DFT results

Compound, Case, Method, Remark, ²H QCC (C_Q) [MHz], EFG tensor asymmetry
InGaZnO4 in the amorphous state, "H atom (neighbours Ga at 1.65 Å (which has 4 O), Zn at 1.70 Å (4 O); nearest O at 2.36 and 2.51 Å) at interstitial H (charge -1; as H on metal; nearest metals Ga at 1.7 Å, Zn at 1.7 Å, Zn at 2.8 Å, Ga at 3.1 Å and Zn at 3.2 Å)", DFT-r2SCAN, "such values missed their lab check, which had only other elements; a learned potential made the glass; usually not the lowest form at this charge", 0.073, 0.28
amorphous 2:1:1 indium-gallium-zinc oxide, "H atom (of a hydroxyl; nearest O at 0.976 and 1.93 Å; its O has In at 2.07 Å (which has 5 O), Zn at 2.15 Å (4 O)) at an O vacancy holding two H (charge +2; as one H on metal and a hydroxyl; the missing O was bonded to 2 In and 2 Zn; nearest metals Zn at 1.9 Å, In at 2.2 Å, In at 2.2 Å, Zn at 2.6 Å and Zn at 3.5 Å)", HSE06 on r²SCAN geometries, "such values missed their lab check, which had only other elements; a learned potential made the glass", 0.261, 0.07
amorphous 2:1:2 indium-gallium-zinc oxide, "H atom (neighbours Zn at 1.63 Å (which has 3 O), Zn at 1.72 Å (3 O); nearest O at 2.85 and 2.87 Å) at an O vacancy holding two H (charge 0; as two H on metals; the missing O was bonded to 1 In, 1 Ga and 2 Zn; nearest metals Zn at 2.0 Å, Zn at 2.0 Å, Ga at 2.5 Å, In at 2.8 Å and Zn at 3.1 Å)", LAK on r²SCAN geometries, "such values missed their lab check, which had only other elements; a learned potential made the glass; includes a lasting rearrangement of the glass", 0.059, 0.57
amorphous In-Ga-Zn oxide (In:Ga:Zn = 4:1:1), "H atom (of a hydroxyl; nearest O at 0.980 and 2.68 Å; its O has In at 2.18 Å (which has 6 O), In at 2.21 Å (6 O)) at interstitial H (charge -1; as a hydroxyl; nearest metals In at 2.3 Å, Zn at 2.4 Å, In at 2.6 Å, In at 2.7 Å and In at 3.4 Å)", LAK on r²SCAN geometries, "such values missed their lab check, which had only other elements; a learned potential made the glass; it may ionize in a larger cell; metals trap two of the electrons, and in HSE06 such forms are almost never as stable as charge +1; includes a lasting rearrangement of the glass", 0.256, 0.04
amorphous 1:1:4 indium-gallium-zinc oxide, "H atom (of a hydroxyl; nearest O at 0.983 and 1.82 Å; its O has Ga at 1.91 Å (which has 4 O), Zn at 2.06 Å (3 O), Zn at 2.46 Å (5 O)) at interstitial H (charge -1; as a hydroxyl; nearest metals Ga at 2.4 Å, Zn at 2.5 Å, Zn at 2.6 Å, Ga at 2.8 Å and Ga at 3.0 Å)", HSE06 on r²SCAN geometries, "such values missed their lab check, which had only other elements; a learned potential made the glass; it may ionize in a larger cell; metals trap two of the electrons, and in HSE06 such forms are almost never as stable as charge +1", 0.239, 0.04
amorphous In-Ga-Zn oxide (In:Ga:Zn = 10:1:1), "H atom (neighbours In at 1.77 Å (which has 3 O), In at 2.04 Å (5 O); nearest O at 2.48 and 2.78 Å) at an O vacancy holding two H (charge +2; as one H on metal and a hydroxyl; the missing O was bonded to 3 In; nearest metals In at 1.8 Å, In at 2.3 Å, In at 2.3 Å, In at 3.2 Å and In at 3.6 Å)", HSE06 on r²SCAN geometries, "such values missed their lab check, which had only other elements; a learned potential made the glass", 0.068, 0.32
amorphous In-Ga oxide (In:Ga = 1:5), "H atom (neighbours Ga at 1.69 Å (which has 4 O), Ga at 1.83 Å (4 O); nearest O at 2.31 and 2.35 Å) at interstitial H (charge -1; as H on metal; nearest metals Ga at 1.7 Å, Ga at 1.8 Å, Ga at 2.3 Å, Ga at 2.8 Å and In at 3.3 Å)", DFT-r2SCAN, "such values missed their lab check, which had only other elements; a learned potential made the glass; usually not the lowest form at this charge", -0.041, 0.86
amorphous 2:1:3 indium-gallium-zinc oxide, "H atom (neighbours Ga at 1.82 Å (which has 4 O), In at 1.88 Å (5 O); nearest O at 2.37 and 2.42 Å; H at 1.58 Å) at an O vacancy holding two H (charge +2; as one H on metal and a hydroxyl; the missing O was bonded to 1 In and 3 Zn; nearest metals Zn at 1.7 Å, Zn at 2.2 Å, Zn at 2.2 Å, In at 2.5 Å and Zn at 3.0 Å)", HSE06 on r²SCAN geometries, "such values missed their lab check, which had only other elements; a learned potential made the glass", 0.068, 0.28
amorphous In-Ga-Zn oxide (In:Ga:Zn = 3:1:1), "H atom (neighbours In at 1.74 Å (which has 5 O), In at 2.14 Å (4 O); nearest O at 2.62 and 2.71 Å) at interstitial H (charge -1; as H on metal; nearest metals In at 1.7 Å, In at 2.1 Å, In at 3.1 Å, In at 3.5 Å and Ga at 4.0 Å)", DFT-r2SCAN, "such values missed their lab check, which had only other elements; a learned potential made the glass; usually not the lowest form at this charge; includes a lasting rearrangement of the glass", 0.069, 0.19
amorphous In-Ga-Zn oxide (In:Ga:Zn = 5:1:3), "H atom (of a hydroxyl; nearest O at 0.983 and 1.88 Å; its O has In at 2.18 Å (which has 6 O), In at 2.20 Å (5 O), Zn at 2.33 Å (5 O)) at interstitial H (charge +1; as a hydroxyl; nearest metals In at 2.5 Å, In at 2.7 Å, Zn at 2.8 Å, In at 2.9 Å and In at 3.0 Å)", HSE06 on r²SCAN geometries, "such values missed their lab check, which had only other elements; a learned potential made the glass", 0.244, 0.02
amorphous 1:2:1 indium-gallium-zinc oxide, "H atom (neighbours Ga at 1.67 Å (which has 4 O), Zn at 1.74 Å (4 O); nearest O at 2.39 and 2.41 Å) at interstitial H (charge -1; as H on metal; nearest metals Ga at 1.7 Å, Zn at 1.7 Å, Ga at 2.5 Å, Zn at 2.7 Å and Ga at 3.0 Å)", DFT-r2SCAN, "such values missed their lab check, which had only other elements; a learned potential made the glass; usually not the lowest form at this charge; includes a lasting rearrangement of the glass", 0.051, 0.57
amorphous 1:3:6 indium-gallium-zinc oxide, "H atom (neighbours Ga at 1.59 Å (which has 3 O); nearest O at 2.70 and 2.84 Å) at an O vacancy holding two H (charge +2; as one H on metal and a hydroxyl; the missing O was bonded to 1 Ga and 3 Zn; nearest metals Ga at 1.8 Å, Zn at 2.1 Å, Zn at 2.3 Å, Zn at 2.8 Å and Zn at 3.3 Å)", HSE06 on r²SCAN geometries, "such values missed their lab check, which had only other elements; a learned potential made the glass; the structure isn't a minimum in HSE06", 0.067, 0.03